Simulation summary

| compound | symmetry | functional | result |
|---|---|---|---|
| Cu(O$_{2}$)F$_{3}$ | P2/m, no. 10 | r2SCAN+rVV10 | electric field gradient V$_{zz}$ at Cu 1.60 ×10²¹ V/m²; Cu-site field-gradient asymmetry parameter 0.65; Cu quadrupolar coupling magnitude 8.51 MHz; Cu NQR frequency ν$_{NQR}$ (highest line) 4.54 MHz; electric field gradient V$_{zz}$ at O 12.6 ×10²¹ V/m²; O-site field-gradient asymmetry parameter 0.21 |
| DyRhIn$_{5}$ | P4/mmm, no. 123 | DFT (r2SCAN) | electric field gradient V$_{zz}$ at Rh -0.12 ×10²¹ V/m²; Rh-site field-gradient asymmetry parameter 0.00 |
| Na$_{3}$Tl$_{2}$NbSe$_{6}$ | C2/m, no. 12 | r2SCAN+rVV10 | electric field gradient V$_{zz}$ at Tl 1.40 ×10²¹ V/m²; Tl-site field-gradient asymmetry parameter 0.32; electric field gradient V$_{zz}$ at Nb -1.46 ×10²¹ V/m²; Nb-site field-gradient asymmetry parameter 0.51; Nb quadrupolar coupling magnitude 11.3 MHz; Nb NQR frequency ν$_{NQR}$ (highest line) 1.85 MHz |
| C$_{8}$H$_{4}$CuN$_{2}$O$_{4}$ | Pnma, no. 62 | r2SCAN+rVV10 | electric field gradient V$_{zz}$ at Cu -8.75 ×10²¹ V/m²; Cu-site field-gradient asymmetry parameter 0.30; Cu quadrupolar coupling magnitude 46.6 MHz; Cu NQR frequency ν$_{NQR}$ (highest line) 23.6 MHz; electric field gradient V$_{zz}$ at N -6.71 ×10²¹ V/m²; N-site field-gradient asymmetry parameter 0.40 |
| Ba$_{2}$In$_{3}$PaTe$_{6}$ | C2/m, no. 12 | r2SCAN+rVV10 | electric field gradient V$_{zz}$ at Ba 2.85 ×10²¹ V/m²; Ba-site field-gradient asymmetry parameter 0.52; Ba quadrupolar coupling magnitude 16.3 MHz; Ba NQR frequency ν$_{NQR}$ (highest line) 8.50 MHz |
| LaPd$_{6}$Ge$_{4}$ | P$\bar{6}$m2, no. 187 | DFT (r2SCAN) | electric field gradient V$_{zz}$ at La -4.54 ×10²¹ V/m²; La-site field-gradient asymmetry parameter 0.00; La quadrupolar coupling magnitude 22.6 MHz; La NQR frequency ν$_{NQR}$ (highest line) 4.84 MHz |
| CaYCuTeSe$_{2}$ | Cmcm, no. 63 | r2SCAN+rVV10 | electric field gradient V$_{zz}$ at Ca -1.51 ×10²¹ V/m²; Ca-site field-gradient asymmetry parameter 0.06; Ca quadrupolar coupling magnitude 1.49 MHz; Ca NQR frequency ν$_{NQR}$ (highest line) 0.320 MHz; electric field gradient V$_{zz}$ at Y 2.40 ×10²¹ V/m²; Y-site field-gradient asymmetry parameter 0.28 |
| YHfSbO6 | P-31c | DFT (r2SCAN) | electric field gradient V$_{zz}$ at Y 0.027 ×10²¹ V/m²; Y-site field-gradient asymmetry parameter 0.00; electric field gradient V$_{zz}$ at Hf 18.4 ×10²¹ V/m²; Hf-site field-gradient asymmetry parameter 0.00; Hf quadrupolar coupling magnitude 1501 MHz; Hf NQR frequency ν$_{NQR}$ (highest line) 322 MHz |
| Tl$_{2}$MnF$_{5}$·H$_{2}$O | Cmcm, no. 63 | r2SCAN+U+rVV10 | electric field gradient V$_{zz}$ at Tl -2.78 ×10²¹ V/m²; Tl-site field-gradient asymmetry parameter 0.49; electric field gradient V$_{zz}$ at Mn -6.53 ×10²¹ V/m²; Mn-site field-gradient asymmetry parameter 0.13; Mn quadrupolar coupling magnitude 52.1 MHz; Mn NQR frequency ν$_{NQR}$ (highest line) 15.6 MHz |
| SmFeGe2O7 | P21/c | r2SCAN+U | electric field gradient V$_{zz}$ at Fe 6.20 ×10²¹ V/m²; Fe-site field-gradient asymmetry parameter 0.38 |
| La$_{3}$Ag$_{4}$Zn$_{4}$ | Immm, no. 71 | DFT (r2SCAN) | electric field gradient V$_{zz}$ at Ag -5.84 ×10²¹ V/m²; Ag-site field-gradient asymmetry parameter 0.37 |
| AgMnSnSe$_{4}$ | Imma, no. 74 | DFT (r2SCAN) | electric field gradient V$_{zz}$ at Ag -3.10 ×10²¹ V/m²; Ag-site field-gradient asymmetry parameter 0.48; electric field gradient V$_{zz}$ at Mn 0.70 ×10²¹ V/m²; Mn-site field-gradient asymmetry parameter 0.85; Mn quadrupolar coupling magnitude 5.58 MHz; Mn NQR frequency ν$_{NQR}$ (highest line) 1.51 MHz |
| Ra$_{3}$MnPaS$_{6}$ | R$\bar{3}$c, no. 167 | r2SCAN+rVV10 | electric field gradient V$_{zz}$ at S 1.77 ×10²¹ V/m²; S-site field-gradient asymmetry parameter 0.20; S quadrupolar coupling magnitude 2.97 MHz; S NQR frequency ν$_{NQR}$ (highest line) 1.50 MHz |
| Gd3RuO7 | Cmcm | DFT (r2SCAN) | electric field gradient V$_{zz}$ at Ru 6.88 ×10²¹ V/m²; Ru-site field-gradient asymmetry parameter 0.03; Ru quadrupolar coupling magnitude 76.5 MHz; Ru NQR frequency ν$_{NQR}$ (highest line) 22.9 MHz |
| MgIn5Se8 | F-43m | r2SCAN+rVV10 | electric field gradient V$_{zz}$ at Mg 0.00 ×10²¹ V/m² |
| K2U2HfSe6 | C2/m | r2SCAN+rVV10 | electric field gradient V$_{zz}$ at K -1.33 ×10²¹ V/m²; K-site field-gradient asymmetry parameter 0.20; K quadrupolar coupling magnitude 1.94 MHz; K NQR frequency ν$_{NQR}$ (highest line) 0.976 MHz; electric field gradient V$_{zz}$ at Hf -3.35 ×10²¹ V/m²; Hf-site field-gradient asymmetry parameter 0.73 |